Compound & Symmetry & System & Method & Remark & Result \\
\hline
Hf3PbO & Cmcm, No. 63 & -3% biaxial strain parallel to (010) & v2-sregTM & - & density of states within about 0.2 eV of the Fermi energy 0.523 states/eV per atom \\
Hf2FeCoNi2GaAl & Pmm2 & - & SevenNet-0 (machine-learned potential) & - & formation energy -0.55 eV atom⁻¹ \\
La3RuSn & Pm-3m & at 2 GPa & vdW-DF-cx & - & density of states within about 0.2 eV of the Fermi energy 0.569 states/eV per atom \\
SrPtCl6 & R-3m, No. 166 & - & HSE06+D3 & doubtful: it relaxed to a cell whose proportions differ from the given one's by over 8% & calculated lowest direct band-gap energy E_dir 3.160 eV; hole eff. mass (directional harmonic avg.) 2.350 m₀ \\
Li2Sn2Se3 & C2/m, No. 12 & - & HSE06 & - & calculated lowest direct band-gap energy E_dir 0.856 eV \\
GeC2O4 & C2/c & - & r2SCAN+rVV10 & doubtful & hole eff. mass (directional harmonic avg.) 1.755 m₀ \\
AgNCO & Cmcm, No. 63 & - & LDA & - & formation energy 0.28 eV atom⁻¹ \\
Hf5TiRh8In2 & P2/m, No. 10 & - & HSE06 & - & calculated band gap E_g 0.00 eV \\
KNaTa2O6 & Amm2 & +3% biaxial strain in the (100) plane & PBEsol & - & lowest ω_opt(Γ) (< 0 if imaginary) 69.81 cm^-1; average high-frequency dielectric constant 4.833; zero-frequency electronic refractive index (directional average) 2.199 \\
K2TeBr4I2 & C2/m & -3% biaxial strain in the (010) plane & HSE06 & - & distance from tellurium to the furthest atom in its first coordination sphere 2.922 angstrom; lattice strain perpendicular to the (010) planes 2.795 % \\
WMo3 & P2_1/m, No. 11 & - & LDA & - & density of states within about 0.2 eV of the Fermi energy 0.887 states/eV per atom \\
Pb2Ti4O9F2 & C2/m & +1% biaxial strain in the (010) plane & PBEsol & - & electron effective mass m* 1.61 m₀ \\
Ba2LiAuIn4 & Amm2, No. 38 & - & PBEsol & - & calculated band gap E_g 0.00 eV \\
Ba3Sn2GeF18 & R32, No. 155 & - & PBEsol & - & formation energy -3.07 eV atom⁻¹ \\
HfTa2Fe3 & P4/mmm, No. 123 & cell parameters taken from NbTa2Fe3 & OFR2 & - & density of states within about 0.2 eV of the Fermi energy 0.675 states/eV per atom; degree of spin polarisation around E_F 67.95 %; maximum site-projected spin moment 1.118 μB \\
Ga5B3N7Sb & P3m1 & - & r2SCAN+rVV10 & - & cell volume per atom 10.9 Å³/atom \\
C6H7NSe3 & P2_1/m, No. 11 & - & rVV10 & doubtful & hole eff. mass (directional harmonic avg.) 1.045 m₀ \\
ScGa2Al2 & I4/mmm, No. 139 & - & PBEsol & - & C11 94.63 GPa; C12 97.70 GPa; C13 57.02 GPa; C33 139.0 GPa; C44 -7.17 GPa \\
VCoGe & P4/nmm, No. 129 & - & N12-SX & - & calculated band gap E_g 0.00 eV \\
MgZn2O3 & I-4m2, No. 119 & +1% biaxial strain parallel to (110) & r²SCAN & - & strain energy 0.728 meV atom⁻¹; average in-plane stress (σ_xx + σ_yy)/2 (tensile > 0) 0.990 GPa \\
Na5CuAs2 & R-3m, No. 166 & - & GAM & - & formation energy -0.14 eV atom⁻¹ \\
Zr6RuGa2 & P-62m & - & HSEsol & without LO-TO splitting & ω_max(Γ) 221 cm^-1 \\
NaBrI6 & R-3m & - & DD-RSH-CAM & - & calculated lowest direct band-gap energy E_dir 2.556 eV \\
In2TeSe & P3m1 & - & rev-vdW-DF2 & - & cell volume per atom 32.9 Å³/atom \\